Computed values

Within r2SCAN+rVV10, a shorted capacitor of wurtzite AlN (0001) between Ti-ended TiN(111) electrodes (8 cation planes thick, rock-salt TiN strained to fit the film, abrupt single-domain model, with 1 N added for each outermost cation at its top interface) (remark: not checked against measurements; an electrode reconstructed; such voltages were far off in lab checks, mostly with the wrong sign) is found to have a V_built-in (top-electrode minus bottom-electrode electron barrier, zero electric displacement) of 1.06 V.
a shorted capacitor of polar (Pca21) Hf0.5Zr0.5O2 (001) between W(110) electrodes (8 cation planes thick, ordered alloy, bcc W strained to fit the film, abrupt single-domain model, polarization counted from cubic fluorite, with Ti in place of the metal of the electrode's first plane at its top interface) was studied in LDA on r2SCAN+rVV10 geometries (remark: not checked against measurements; a band edge is near the Fermi level in r2SCAN+rVV10, so carriers may spill into the film; electrons in the film probably pin an interface's barrier; such voltages were far off in lab checks, mostly with the wrong sign), where its V_built-in (top-electrode minus bottom-electrode electron barrier, zero electric displacement) equals -0.83 V.
a shorted capacitor of polar (Pca21) Hf0.5Zr0.5O2 (001) between Mo(110) electrodes (8 cation planes thick, ordered alloy, bcc Mo strained to fit the film, abrupt single-domain model, polarization counted from cubic fluorite, with Al in place of the metal of the electrode's first plane at its top interface) was studied in TASK on r2SCAN+rVV10 geometries (remark: not checked against measurements; an electrode reconstructed; such voltages were far off in lab checks, mostly with the wrong sign), where its V_built-in (top-electrode minus bottom-electrode electron barrier, zero electric displacement) equals -0.67 V.
Within LDA on r2SCAN+rVV10 geometries, a Pca2_1 Hf0.5Zr0.5O2(111) ferroelectric capacitor with Pt(111) electrodes under short-circuit boundary conditions (6 cation planes thick, ordered alloy, fcc Pt strained to fit the film, abrupt single-domain model, polarization counted from cubic fluorite, with 1 O removed for each outermost cation at its top interface) (remark: not checked against measurements; an electrode reconstructed; such voltages were far off in lab checks, mostly with the wrong sign) is found to have a V_built-in (top-electrode minus bottom-electrode electron barrier, zero electric displacement) of -0.81 V.
Within RPBE on r2SCAN+rVV10 geometries, a short-circuited TiN(111)/Hf0.5Zr0.5O2(001)/TiN(111) capacitor with a polar Pca2_1 film and Ti-terminated electrodes (8 cation planes thick, ordered alloy, rock-salt TiN strained to fit the film, single domain, polarization counted from cubic fluorite, with Ge in place of all the outermost cations at its top interface) (remark: not checked against measurements; an interface reacted; such voltages were far off in lab checks, mostly with the wrong sign) is found to have a V_built-in (top-electrode minus bottom-electrode electron barrier, zero electric displacement) of 1.42 V.